First-principles data

Y2Co12P7 (space group P-6); LDA (remark: doubtful: the cells may differ in a second way, such as a distortion that only some of them made, so their differences needn't come from the stated change); density of states within about 0.4 eV of the Fermi level 0.795 states/eV per atom; spin polarisation near the Fermi level -15.35 %; largest spin moment on one atom 0.787 μB
Nb3Co8Al (space group P3m1), neutral Co-on-Nb antisite (next to 12 Co and 4 Nb), 36-atom cell; GGA-PBEsol; density of states within about 0.4 eV of the Fermi level 1.317 states/eV per atom; spin polarisation near the Fermi level -16.88 %; net spin moment of the cell 14.77 μB; largest spin moment on one atom 1.263 μB
trigonal NbMo2RuN4 (space group P3m1), neutral Ru vacancy defect, 32-atom supercell; revTPSS; density of states within about 0.4 eV of the Fermi level 0.397 states/eV per atom
monoclinic AlB2SbAs2 (space group Cm); HSE (remark: doubtful: it relaxed to a cell whose proportions differ from the given one's by over 8%); density of states within about 0.4 eV of the Fermi level 0.047 states/eV per atom
Be7FeCu8 (space group Fd-3m), far pair; r²SCAN; density of states within about 0.4 eV of the Fermi level 0.332 states/eV per atom; spin polarisation near the Fermi level -24.69 %; net spin moment of the cell 5.535 μB; largest spin moment on one atom 2.763 μB
hexagonal Co3Si (space group P63/mmc), substitutional Cr on the Co site, 1-in-18 replacement; HSE (remark: doubtful: the cells may be in different spin or electronic states, so their differences needn't come from the stated change); density of states within about 0.4 eV of the Fermi level 0.264 states/eV per atom
full-Heusler ScNi2In, substitutional Lu on the Sc site, 1-in-8 replacement; GGA-PBEsol; density of states within about 0.4 eV of the Fermi level 0.670 states/eV per atom
orthorhombic NiAu4Cu3 (space group Pmmm), neutral Cu vacancy defect (next to 8 Au, 2 Cu and 2 Ni), 32-atom supercell; HISS; density of states within about 0.4 eV of the Fermi level 0.246 states/eV per atom
cubic perovskite SrFeO3, substitutional Sn on the Fe site, 1-in-7 replacement; GGA-PBEsol; density of states within about 0.4 eV of the Fermi level 0.239 states/eV per atom; spin polarisation near the Fermi level -32.82 %; net spin moment of the cell 20.22 μB; largest spin moment on one atom 2.644 μB
AuCu4In (space group F-43m), Cd substituting for In, 1 in 4; LDA; density of states within about 0.4 eV of the Fermi level 0.327 states/eV per atom
tetragonal YCoC (space group P42/mmc); HSE; density of states within about 0.4 eV of the Fermi level 0.214 states/eV per atom; spin polarisation near the Fermi level 21.71 %; largest spin moment on one atom 1.855 μB
rhombohedral Nb2V2C3 (space group R3m); GGA-PBEsol; density of states within about 0.4 eV of the Fermi level 0.584 states/eV per atom
hexagonal LaPt4Pd (space group P-6m2), substitutional Li on the Pd site, 1-in-6 replacement; GGA-PBEsol; density of states within about 0.4 eV of the Fermi level 0.644 states/eV per atom
MnCo2Al (space group P4/mmm); r²SCAN; density of states within about 0.4 eV of the Fermi level 0.642 states/eV per atom; spin polarisation near the Fermi level 24.51 %; largest spin moment on one atom 3.033 μB
β-Mn-type Mo3Al2C; SCAN+rVV10; density of states within about 0.4 eV of the Fermi level 0.625 states/eV per atom
hexagonal BaRh6Si4 (space group P-6m2), substitutional Ga on the Si site (9-fold site), 1-in-12 replacement; BEEF-vdW; density of states within about 0.4 eV of the Fermi level 0.404 states/eV per atom
trigonal Sr3Cu2Fe2As4 (space group P-3m1); BEEF-vdW; density of states within about 0.4 eV of the Fermi level 0.501 states/eV per atom; spin polarisation near the Fermi level -30.41 %; largest spin moment on one atom 2.732 μB
tetragonal LaY3Pd12 (space group P4/mmm), neutral Pd vacancy defect (site 3 of 5), 32-atom supercell; GGA-PBEsol; density of states within about 0.4 eV of the Fermi level 0.497 states/eV per atom
monoclinic LaIrO5 (space group C2/c), substitutional N on the O site (site 1 of 3), doped with 10% nitrogen; r²SCAN; density of states within about 0.4 eV of the Fermi level 0.376 states/eV per atom; spin polarisation near the Fermi level 24.58 %; net spin moment of the cell 1.179 μB; largest spin moment on one atom 0.281 μB
tetragonal Ti2CrIr (space group P4/mmm); r2SCAN+rVV10; density of states within about 0.4 eV of the Fermi level 0.825 states/eV per atom
triclinic WAl4 (space group P1), substitutional Bi on the W site (11-fold site), 1-in-6 replacement; v2-sregTM; density of states within about 0.4 eV of the Fermi level 0.309 states/eV per atom
hexagonal Pd6InSb (space group P-6m2), neutral antisite Sb on the Pd sublattice (site 2 of 2), 24-atom supercell; HSE; density of states within about 0.4 eV of the Fermi level 0.355 states/eV per atom
Mg15Mn (space group P-6m2), Au substituting for Mg (site 2 of 5), 1 in 30; HISS; density of states within about 0.4 eV of the Fermi level 0.321 states/eV per atom; spin polarisation near the Fermi level -3.32 %; largest spin moment on one atom 4.711 μB
hexagonal TiNiSi (space group P-62m), substitutional Ga on the Si site (next to 3 Ni and 6 Ti), 1-in-9 replacement; LDA; density of states within about 0.4 eV of the Fermi level 0.722 states/eV per atom
triclinic Ca2Zn2Bi3 (space group P-1), substitutional In on the Bi site (next to 1 Bi, 6 Ca and 1 Zn), 1-in-12 replacement; GGA-PBEsol; density of states within about 0.4 eV of the Fermi level 0.221 states/eV per atom
Mg3Y2Cu (space group R-3m), Lu substituting for Y, 1 in 8; r2SCAN+SOC; density of states within about 0.4 eV of the Fermi level 0.801 states/eV per atom
Cu2O3 (space group Cmmm), Zn substituting for Cu (site 2 of 3), 1 in 12; BLYP; density of states within about 0.4 eV of the Fermi level 0.669 states/eV per atom; spin polarisation near the Fermi level -0.67 %; net spin moment of the cell 0.444 μB; largest spin moment on one atom 0.028 μB
tetragonal MgNbGa2 (space group P4/mmm); r²SCAN; density of states within about 0.4 eV of the Fermi level 0.475 states/eV per atom
tetragonal LaPdAgSn2 (space group P4/nmm); MGGAC; density of states within about 0.4 eV of the Fermi level 0.400 states/eV per atom
trigonal NbW3Se7Te (space group P3m1), substitutional Bi on the W site (site 1 of 3), 1-in-9 replacement; HSE06+D3(BJ); density of states within about 0.4 eV of the Fermi level 0.252 states/eV per atom
trigonal Pd3Ni3Ge2Si (space group P31m), neutral N in an interstitial position, 27-atom supercell; optPBE-vdW; density of states within about 0.4 eV of the Fermi level 0.336 states/eV per atom
Mo4C3Si (space group Pmm2), B substituting for C (site 2 of 3), 8.33% B; vdW-DF3-opt2; density of states within about 0.4 eV of the Fermi level 0.407 states/eV per atom